formula; system; method; remark; bond length C-H [Å]; bond length C-C [Å]; height above the adsorbate-free surface's top heavy atom [Å]
dehydrated a-SiO2 surface carrying free OH groups (1.4 per nm²) alongside strained, exposed Si atoms; "C atom (in C6H16NSi; bonded to 3 H and C; one of 4 alike) of reacted SiH3(NiPr2) (split into C6H16NSi (on O) and H (on Si)), coverage 0.69 per nm²"; r2SCAN+rVV10; "one small patch, and a learned potential made the glass; the surface is metastable, as it has a lower form; other products may be lower"; 1.09; 1.53; 1.4